First-principles data

GaN (gallium(III) nitride), fluorine-hydrogen pair (F(i)–H(i)), charge +1, spin 1/2, about C1 symmetry, nucleus: Ga with 4 N at 1.93 to 1.96 Å, 4.32 Å from the atom with the most spin
functional: HSE06
remark: a lower, rearranged state exists; the isotropic part lacks core polarization
gallium-69 hyperfine parameter along the principal axis of weakest coupling: 11.9 MHz
intermediate-magnitude principal value of the ⁶⁹Ga hyperfine tensor: 12.1 MHz
⁶⁹Ga principal hyperfine coupling constant (largest in magnitude): 26.0 MHz

OH-terminated amorphous Al2O3 (7.2 OH nm⁻²), reaction O-H* + SiHCl3 → O-SiHCl2* + HCl, A = 1.11 nm², P = 10 Pa
functional: transition-state theory on HSE06-D3(BJ)//r2SCAN+rVV10
remark: not checked against measurements; one patch of a glass that a learned potential made; other bonds change too; the slab has a lower form
−k_B d ln k_des/d(1/T) of the gaseous product at 250 °C: 0.36 eV
decadic logarithm of the rate constant for release of the gaseous product from the surface in s⁻¹ at 250 °C: 11.3

intrinsic fault in the stacking of the (111) planes of a random zincblende Ga0.833In0.167As alloy, without solute segregation
functional: PBEsol on r2SCAN geometries
remark: the same calculation in r2SCAN missed its lab check
specific fault energy: 42.8 mJ/m²

oxygen vacancy (V_O) close to the interface between amorphous La2O3 and amorphous SiO2, 2.4 Å into the amorphous La2O3 from interface 1, total charge +1, reaction: H in the O vacancy → the vacancy + H on a nearby anion
functional: r2SCAN + transition-state theory with a kT/h prefactor
remark: one path at one site in one model; may include a change elsewhere in the stack; a lower spin state wasn't relaxed; not checked against measurements
log10 of the ZPE-corrected forward rate constant in s⁻¹ at 125 °C: -17.3
log10 of the ZPE-corrected forward rate constant in s⁻¹ at 400 °C: -4.7
log10 of the ZPE-corrected reverse rate constant in s⁻¹ at 125 °C: 7.2
log10 of the ZPE-corrected reverse rate constant in s⁻¹ at 400 °C: 9.8